First-principles data

## tetragonal V5CrFe4 (space group P4/mmm, #123)
PBEsol+DMFT results
largest lasting moment of a d shell in the paramagnet: 0.743 μB
largest instantaneous moment of a d shell: 1.895 μB
mass enhancement of the quasiparticles: 1.722

## Mo2GaC MAX phase, shear strain of +4.5% between the [1-100] and [11-20] directions
PBEsol+DMFT results
largest lasting moment of a d shell in the paramagnet: 0.087 μB
largest instantaneous moment of a d shell: 1.746 μB
mass enhancement of the quasiparticles: 1.097

## orthorhombic TaRhCoPt (space group Pmmm, #47), +0.5% axial strain in the [001] direction
PBEsol+DMFT results
largest lasting moment of a d shell in the paramagnet: 0.396 μB
largest instantaneous moment of a d shell: 1.488 μB
mass enhancement of the quasiparticles: 1.490

## RhGa2O6 (space group Pnnm)
PBEsol+DMFT results
largest lasting moment of a d shell in the paramagnet: 0.581 μB
largest instantaneous moment of a d shell: 1.596 μB
mass enhancement of the quasiparticles: 1.369

## cubic NaTi2O4 (space group Fd-3m, #227)
PBEsol+DMFT results
largest lasting moment of a d shell in the paramagnet: 0.214 μB
largest instantaneous moment of a d shell: 1.248 μB
mass enhancement of the quasiparticles: 1.446

## orthorhombic Ta5TiSi8 (space group Amm2, #38)
PBEsol+DMFT results
largest lasting moment of a d shell in the paramagnet: 0.128 μB
largest instantaneous moment of a d shell: 1.618 μB
mass enhancement of the quasiparticles: 1.033

## orthorhombic PdO2F (space group C2221, #20), -3% biaxial strain parallel to (010)
PBEsol+DMFT results
largest lasting moment of a d shell in the paramagnet: 0.702 μB
largest instantaneous moment of a d shell: 1.271 μB

## cubic Mn4Ru8SbAs3 (space group Pm-3m, #221), -1.5% axial strain in the [001] direction
PBEsol+DMFT results
largest lasting moment of a d shell in the paramagnet: 3.569 μB
largest instantaneous moment of a d shell: 3.722 μB